DFT results

[PET-MAD-S 1.6 (machine-learned potential)] Cd7S4Te2Se [No. 44]: K0 = 50 GPa